First-principles data

With r2SCAN meta-GGA, we obtain for La2Co2Ga [Immm] a ⟨q$_{Bader}$⟩(La) of 1.15 e, a ⟨q$_{Bader}$⟩(Co) of -0.86 e and a ⟨q$_{Bader}$⟩(Ga) of -0.57 e.
Calculations on cubic Tb$_{3}$Ni$_{6}$Ga$_{2}$ [Im$\bar{3}$m, cubic] with r2SCAN meta-GGA yield a plasma energy ħω_p of 2.13 eV, a root mean square (RMS) electron velocity on the Fermi surface of 1.91 ×10⁵ m/s and a product of resistivity and mean free path of 23.2 ×10⁻¹⁶ Ω m².
With r2SCAN meta-GGA, we obtain for CaIrPtGe2 [I-4m2] a L* (CIELAB colour) of 75, an a* (CIELAB colour) of 3, a CIELAB yellow-blue coordinate b* of 6 and a C*$_{ab}$ of 6.
With HSE06 hybrid DFT, we obtain for monoclinic Yb$_{3}$Os$_{2}$O$_{10}$ [C2/m, monoclinic] a max abs(m) in Yb atomic spheres of 0.98 Bohr magnetons, a max abs(m) in Os atomic spheres of 0.79 Bohr magnetons and a max abs(m) in O atomic spheres of 0.16 Bohr magnetons.
Calculations on monoclinic Ce$_{2}$NbReN$_{6}$ [P2$_{1}$/c, monoclinic] with r2SCAN meta-GGA yield a Re quadrupolar coupling constant C$_{Q}$ (absolute value) of 373 MHz and a highest-frequency Re NQR line of 112 MHz.
Calculations on hexagonal Hf$_{5}$ZrAl$_{3}$ [P6$_{3}$/mcm, hexagonal] with r2SCAN meta-GGA yield an unscreened Drude plasma frequency ħω_p of 3.67 eV, a minimum unscreened plasma energy over polarizations of 3.26 eV, a lowest volume plasmon energy E$_{p}$ of 16.58 eV, a solar absorptance of an opaque sample of 47 %, a visible light transmittance of a 10 nm film of 23 % and a hyperbolic spectral bandwidth Δ(ħω) of 0.00 eV.
Calculations on rhombohedral Fe [R$\bar{3}$m, rhombohedral] with r2SCAN meta-GGA yield a net magnetic moment μ of 2.79 μB/atom. In experiments on Fe (Im-3m), the saturation moment per atom is 2.22 μB (ground state).
With r2SCAN meta-GGA, we obtain for orthorhombic CaHf$_{2}$TeO$_{8}$ [Cmmm, orthorhombic] a B$_{0}$ of 189 GPa.